r2SCAN predicts that the (211) facet of BNi2 (space group No. 140) (top layer B, then Ni) has a mean in-plane tensile surface stress of 3.4 N/m. r2SCAN gives the (100) facet of GeHfV (space group No. 129) (top layer GeHfV, then GeHfV) a mean in-plane tensile surface stress of 2.4 N/m. r2SCAN predicts that the (001) surface of TiTa2O6 (space group P42/mnm) (ending in half a plane of TiO2 over TaO2) has a mean in-plane tensile surface stress of 2.2 N/m. r2SCAN gives the (101) facet of Fe2P2Sr (space group No. 139) (top layer P, then Fe) a mean in-plane tensile surface stress of 0.0 N/m. r2SCAN predicts that the (111) facet of Ir3V (space group No. 221) (top layer Ir3V, then Ir3V) has a mean in-plane tensile surface stress of 3.1 N/m. r2SCAN+U predicts that the (010) surface of FeV3O8 (space group Cm) (ending in FeV3O8 over FeV3O8) has a mean in-plane tensile surface stress of 1.4 N/m. r2SCAN predicts that the (100) surface of Ru2P (space group Pnma) (ending in half a plane of P over Ru) has a mean in-plane tensile surface stress of 2.1 N/m. r2SCAN gives the (100) facet of AlGeNa (space group No. 129) (top layer half a layer of AlGeNa, then AlGeNa) a mean in-plane tensile surface stress of 0.3 N/m. r2SCAN+rVV10 gives the (0001) facet of Ba5Sb3 (space group No. 193) (top layer half a layer of Ba, then Ba3Sb3) a mean in-plane tensile surface stress of 0.0 N/m. r2SCAN gives the (110) facet of C15 Ir2Y (space group No. 227) (top layer half a layer of Ir, then YIr) a mean in-plane tensile surface stress of 2.0 N/m. r2SCAN predicts that the (100) surface of Th6Mg23 (space group Fm-3m) (ending in half a plane of Mg over Th) has a mean in-plane tensile surface stress of 0.5 N/m. r2SCAN predicts that the (1-10) surface of Ca8Al3 (space group P-1) (ending in Ca over Ca and Ca2Al2) has a mean in-plane tensile surface stress of 0.3 N/m. r2SCAN gives the (10-11) surface of Ni3Pd2 (space group R-3m) (ending in half a plane of Ni over Pd, Ni and Ni) a mean in-plane tensile surface stress of 1.1 N/m. r2SCAN+rVV10 predicts that the (100) facet of rock-salt SSr (space group No. 225) (top layer SSr, then SSr) has a mean in-plane tensile surface stress of 0.9 N/m. r2SCAN gives the (10-11) facet of Fe6ScSn6 (space group No. 191) (top layer 2 Sn, then 3 Fe) a mean in-plane tensile surface stress of 2.1 N/m. r2SCAN+rVV10 gives the (10-1) facet of P2RbS7V (space group No. 5) (top layer S, then P, S, S and RbVS) a mean in-plane tensile surface stress of -0.3 N/m.